DFT results

Formula	Symmetry	Functional	Remark	Result
HfZr2N3	I4/mmm	PBE	-	elastic stiffness coefficient c33 544.9 GPa; elastic stiffness coefficient c44 119.0 GPa; isotropic Poisson ratio (VRH) 0.251; longitudinal sound speed in the polycrystalline material 7.022 km/s; S-wave velocity of the polycrystalline material 4.051 km/s; Debye temperature from elastic constants 585.1 K
GeCu2O4	I-42m, No. 121	PBE	-	elastic stiffness coefficient c33 65.70 GPa; elastic stiffness coefficient c44 24.67 GPa
ordered Na0.5Li0.5TaO3	R3, No. 146	PBEsol	-	elastic stiffness coefficient c33 241.2 GPa; elastic stiffness coefficient c44 78.79 GPa; max. Γ phonon freq. (computed cell) 926.5 cm^-1; isotropic Poisson ratio (VRH) 0.224; longitudinal sound speed in the polycrystalline material 5.675 km/s; S-wave velocity of the polycrystalline material 3.384 km/s
LiGaAsI	R3m, No. 160	PBE	-	elastic stiffness coefficient c33 52.68 GPa; elastic stiffness coefficient c44 8.56 GPa
Zr3NbB8	P6/mmm, No. 191	PBE	-	elastic stiffness coefficient c33 415.9 GPa; elastic stiffness coefficient c44 247.4 GPa; max. Γ phonon freq. (computed cell) 775.2 cm^-1; ΔH_mix relative to ZrB2 (P6/mmm) and NbB2 (P6/mmm) -0.358 meV per atom; isotropic Poisson ratio (VRH) 0.158; longitudinal sound speed in the polycrystalline material 9.332 km/s
TiMoS4	P-6m2	GFN1-xTB (tight binding)	doubtful: it relaxed to a cell whose proportions differ from the given one's by over 8%	elastic stiffness coefficient c33 81.64 GPa; elastic stiffness coefficient c44 3.42 GPa; isotropic Poisson ratio (VRH) 0.349
Zn2CdF2Br4	I4/mmm	PBEsol	-	elastic stiffness coefficient c33 118.5 GPa; elastic stiffness coefficient c44 7.94 GPa; max. Γ phonon freq. (computed cell) 509.8 cm^-1; isotropic Poisson ratio (VRH) 0.321; longitudinal sound speed in the polycrystalline material 3.571 km/s; S-wave velocity of the polycrystalline material 1.834 km/s
Zr2VN3	P-3m1, No. 164	PBEsol	doubtful	elastic stiffness coefficient c33 445.9 GPa; elastic stiffness coefficient c44 200.8 GPa; isotropic Poisson ratio (VRH) 0.262